DFT results

According to r²SCAN+rVV10, In3SbSe3 [Pm, no. 6] has an ionisation energy of a hydrogen-like donor of 13.3 meV, an effective Bohr radius of a hydrogenic donor of 44.3 Å and an effective static dielectric constant seen by a point charge of 12.3.
According to r2SCAN, kesterite-type ZnCu2GeS4 has an ionisation energy of a hydrogen-like donor of 24.6 meV, an effective Bohr radius of a hydrogenic donor of 28.2 Å and an effective static dielectric constant seen by a point charge of 10.4.
At the r²SCAN+rVV10 level, Na2Pb2TeSe2 [R-3m] shows an ionisation energy of a hydrogen-like donor of 1.7 meV, an effective Bohr radius of a hydrogenic donor of 79.6 Å and an effective static dielectric constant seen by a point charge of 56.0.
At the r²SCAN+rVV10 level, GaZnAgTe3 [Cm, no. 8] shows an ionisation energy of a hydrogen-like donor of 9.2 meV, an effective Bohr radius of a hydrogenic donor of 66.2 Å and an effective static dielectric constant seen by a point charge of 11.8.
At the r²SCAN+rVV10 level, Al2InAgAs2S2 [P-4m2, no. 115] shows an ionisation energy of a hydrogen-like donor of 25.3 meV, an effective Bohr radius of a hydrogenic donor of 28.7 Å and an effective static dielectric constant seen by a point charge of 9.9.
At the r²SCAN+rVV10 level, SnGaIn2HgP5 [P21, no. 4] shows an ionisation energy of a hydrogen-like donor of 5.5 meV, an effective Bohr radius of a hydrogenic donor of 96.5 Å and an effective static dielectric constant seen by a point charge of 13.5.
According to r2SCAN, Ga2In5N7 [P21, no. 4] has an ionisation energy of a hydrogen-like donor of 6.0 meV, an effective Bohr radius of a hydrogenic donor of 95.1 Å and an effective static dielectric constant seen by a point charge of 12.7.
At the r2SCAN level, chalcopyrite CuGaS2 [I-42d] shows an ionisation energy of a hydrogen-like donor of 26.0 meV, an effective Bohr radius of a hydrogenic donor of 28.3 Å and an effective static dielectric constant seen by a point charge of 9.8.
At the r2SCAN level, CdS [P42/mnm, no. 136] shows an ionisation energy of a hydrogen-like donor of 35.5 meV, an effective Bohr radius of a hydrogenic donor of 23.7 Å and an effective static dielectric constant seen by a point charge of 8.5.
According to r2SCAN, MgCa2SeS2 [P3m1, no. 156] has an ionisation energy of a hydrogen-like donor of 59.0 meV, an effective Bohr radius of a hydrogenic donor of 9.7 Å and an effective static dielectric constant seen by a point charge of 12.5.
At the r²SCAN+rVV10 level, HgZnGa3As3Se2 [P1] shows an ionisation energy of a hydrogen-like donor of 4.4 meV, an effective Bohr radius of a hydrogenic donor of 118.6 Å and an effective static dielectric constant seen by a point charge of 13.7.